Computed values

Calculations on In2BrI [Cm] (+1% biaxial strain in the (001) plane) with DFT (LDA) yield a volume of 31 Å3/atom.
Experiment gives CdS (P63mc) a band gap of 2.42 eV (hexagonal). Calculations on wurtzite cadmium sulfide with DFT (PBEsol) yield a computed electronic band gap of 1.1 eV.
With DFT (r2SCAN), we obtain for InYSc4N6 [Pm] a volume of 12 Å3/atom.
With rev-vdW-DF2, we obtain for Mg5Ge3O8 [Cm] (at 1 GPa) an electron effective mass m* of 0.54 mₑ.
With DFT (PBEsol), we obtain for antiperovskite AlTi3N (+1.5% biaxial strain in the (001) plane, other dimensions held) an energy relative to the unstrained structure of 5.974 meV/atom and a half-trace of the in-plane stress tensor (compression negative) of 5.145 GPa.
With LAK, we obtain for MoNbN2 [P-3m1] a N(E) within ~0.2 eV of E_F of 0.378 states/eV per atom and a mean carrier speed at the Fermi energy of 6.260 10⁵ m/s.
With DFT (r2SCAN), we obtain for Pb4SiC3 [P3m1] a computed electronic band gap of 0.0 eV.
Calculations on Al2GaNAs2 [Imm2] with PET-OMAD-S (machine-learned potential) yield a formation enthalpy of -0.5 eV/atom.